DFT results

Hg2SSe (P3m1) | DFT-PBEsol | lowest zone-center optical phonon frequency (negative if imaginary): 22.12 1/cm
cinnabar HgTe (P3<sub>1</sub>21) | DFT-PBEsol | lowest zone-center optical phonon frequency (negative if imaginary): 20.83 1/cm
CSi4 (R3m) | PET-OMat-S (machine-learned potential) | lowest zone-center optical phonon frequency (negative if imaginary): 84.86 1/cm
α-cristobalite SiO2 (P41212), at 6 GPa | non-SCC DFTB (tight binding) | lowest zone-center optical phonon frequency (negative if imaginary): 81.37 1/cm
ZrTi4N5 (R-3m) | PET-OMat-S (machine-learned potential) | lowest zone-center optical phonon frequency (negative if imaginary): 116.9 1/cm
ordered AlAs<sub>0.75</sub>Sb<sub>0.25</sub> (R3m), under 8 GPa | DFT-PBE | lowest zone-center optical phonon frequency (negative if imaginary): 38.91 1/cm
Ir<sub>3</sub>Al (Pm-3m) | MACE-MPA-0 (machine-learned potential) | lowest zone-center optical phonon frequency (negative if imaginary): 65.07 1/cm
BaSrMg<sub>4</sub>Sb<sub>4</sub> (P-3m1), in the BaSrMg<sub>4</sub>Bi<sub>4</sub> lattice | PET-MAD-S 1.6 (machine-learned potential) | lowest zone-center optical phonon frequency (negative if imaginary): 42.57 1/cm
In<sub>3</sub>PAsSb (Cm) | SevenNet-0 (machine-learned potential) | lowest zone-center optical phonon frequency (negative if imaginary): 47.56 1/cm
ordered Ti<sub>0.25</sub>Hf<sub>0.75</sub>O<sub>2</sub> (Cmmm) | DFT-PBEsol | lowest zone-center optical phonon frequency (negative if imaginary): 80.18 1/cm | average electronic part of the relative permittivity: 5.416
ordered Zr<sub>0.5</sub>Ti<sub>0.5</sub>N (P4/mmm) | DFT-PBEsol | lowest zone-center optical phonon frequency (negative if imaginary): 225.1 1/cm
SbNbSe<sub>4</sub> (Cmmm) | PET-OMAD-S (machine-learned potential) | lowest zone-center optical phonon frequency (negative if imaginary): -102.3 1/cm
SrMgOS (R3m) | MACE-MPA-0 (machine-learned potential) | lowest zone-center optical phonon frequency (negative if imaginary): 96.42 1/cm
VF<sub>2</sub> (P4<sub>2</sub>/mnm), (001)-plane biaxial strain: +1% | PBE+U | lowest zone-center optical phonon frequency (negative if imaginary): 71.23 1/cm
CuPt-ordered GaP<sub>0.5</sub>As<sub>0.5</sub>, (0001)-plane biaxial strain: +2.25% | PET-MAD-S 1.6 (machine-learned potential) | lowest zone-center optical phonon frequency (negative if imaginary): 70.76 1/cm
W<sub>3</sub>AlC<sub>2</sub> (P6<sub>3</sub>/mmc) | DFT-PBEsol | lowest zone-center optical phonon frequency (negative if imaginary): 32.85 1/cm
YPtBi (F-43m), (111)-plane biaxial strain: -1.5% | DFT-PBEsol | lowest zone-center optical phonon frequency (negative if imaginary): 115.5 1/cm
Ag<sub>3</sub>Cu<sub>3</sub>Pb<sub>2</sub> (Pmm2) | PET-OMat-S (machine-learned potential) | lowest zone-center optical phonon frequency (negative if imaginary): 27.30 1/cm
GeSb<sub>2</sub>Se<sub>4</sub> (I-4m2) | DFT-PBEsol | lowest zone-center optical phonon frequency (negative if imaginary): -107.9 1/cm
Li<sub>2</sub>MnN<sub>2</sub> (P-3m1), [1-100] axis strained uniaxially by +0.75% | DFT-PBEsol | lowest zone-center optical phonon frequency (negative if imaginary): 307.6 1/cm
MoSSe (P-6m2), -1% biaxial strain in the (0001) plane | DFT (LDA) | lowest zone-center optical phonon frequency (negative if imaginary): 32.92 1/cm
CaInAs (P6<sub>3</sub>/mmc) | DFT (LDA) | lowest zone-center optical phonon frequency (negative if imaginary): 32.49 1/cm
Mn<sub>6</sub>ZnInC<sub>2</sub> (P4/mmm) | MACE-MPA-0 (machine-learned potential) | lowest zone-center optical phonon frequency (negative if imaginary): 108.6 1/cm
GaAlAsSb (P3m1), (0001)-plane biaxial strain: +2% | PET-OMAD-S (machine-learned potential) | lowest zone-center optical phonon frequency (negative if imaginary): 53.72 1/cm